Calculated properties

formula	symmetry	case	theory	lattice heat conductivity [W/m-K]	isotopically pure κph [W/m-K]	polycrystalline lattice thermal conductivity (100 nm grain size) [W/m-K]	lattice component of thermal diffusivity [mm²/s]	constant-volume heat capacity [MJ/(m³ K)]	heat-capacity-weighted anharmonic linewidth (% of frequency)
tetragonal MgAl2GeN4	I-42m, tetragonal	at 300 K	DFT (r2SCAN)	92	100	34	39	2.40	0.25